DFT results

Q: What does PBEsol give for a (010)-oriented ScTaO₄ surface [P1̄, no. 2] (10.2 Å film)?
A: The ionization potential is 3.68 eV.

Q: What does r2SCAN give for NbMo₂ [P3̄m1, no. 164]?
A: The density of states within about 0.4 eV of the Fermi level is 0.528 states/eV per atom.